Crystal, Space group, System, Method, Remark, Result
product complex (PC) for the ligand exchange MoF6(g) + AlH(CH3)2(g) → MoHF5(g) + Al(CH3)2F(g), -, 2S+1 = 1, ωB97X-D3(BJ), -, "entropy with respect to the infinitely separated reactants (298 K, 1 bar) -164.3 J/(mol K); Mo···C separation in the additional bonding contact between the reactants 2.21 Å; Mayer bond order of the extra molybdenum–carbon bond connecting the two reactant fragments 0.95; F···Al separation in the additional bonding contact between the reactants 1.72 Å; Mayer bond order of the extra fluorine–aluminum bond connecting the two reactant fragments 0.78; q_Hirshfeld (first reactant fragment) -0.47 e"
zinc-blende GeSi, -, "substitutional Zn on the Si site, ordered host, 1×10²⁰ defects per cm³ in charge state -2, excluding free-carrier scattering", HSE06 (partly with r²SCAN force constants) + T-matrix and Boltzmann transport, "the same calculation in r2SCAN missed its lab check on dopants that give free carriers; the real, disordered material conducts heat much less well", relative reduction in κph (300 K) 55 %; 300 K thermal resistivity rise due to defects 9.2 m K/kW
Al8Mo3 intermetallic, C2/m, "atomic site-swapping disorder, long-range order parameter S = 0.75, with 1 fully ordered and 0 fully disordered", DFT-PBEsol, "a cell changed shape, which a film might not allow", typical dNN(Mo–Mo) 3.00 Å; typical nearest-neighbor distance from Mo to Al 2.60 Å; typical dNN(Al–Al) 2.66 Å
the reaction Al(CH3CH(CH2)CH3)3* → Al(CH3CH(CH2)CH3)2* + CH3CH(CH2)CH3* on Al-terminated θ-CuAl2(001) precovered with 15.9 Al per nm², -, 1.83 nm² cell, harmonic transition-state theory on optB88-vdW//rev-vdW-DF2, "the same calculation in rev-vdW-DF2 missed its lab check on clean surfaces' barriers; the surface itself rearranges; no saddle was found on the path; may be too fast, as any rise to the separated fragments isn't counted", log10 of the fraction of gas-phase collisions with the surface that lead to reaction at 300 °C 0.0